First-principles data

- 2H-stacked WSe2 (P63/mmc) in which osmium substitutes for 4.17% of the tungsten atoms (impurity density 6.7×10²⁰ cm⁻³), bulk layered crystal, periodic array of neutral dopants, at the undoped r2SCAN+rVV10 lattice, a competing form, site symmetry -6m2: r2SCAN+rVV10 (remark: not checked against measurements) energy relative to the preferred form with site symmetry mm2 0.37 eV, mean radius R_1 of the first coordination shell of Os 2.503 angstrom, displacement Δr of Os relative to the host lattice site 0.00 angstrom, net magnetisation per impurity atom 1.84 μ_B
- GaAs:Cl (F-43m, N_Cl = 6.9×10²⁰ cm⁻³, 3.12% of As sites), periodic array of neutral dopants, at the undoped r2SCAN lattice, second-lowest competing form, site symmetry -43m: r2SCAN (remark: not checked against measurements) energy relative to the preferred form with site symmetry mm2 0.53 eV, mean radius R_1 of the first coordination shell of Cl 2.649 angstrom, displacement Δr of Cl relative to the host lattice site 0.00 angstrom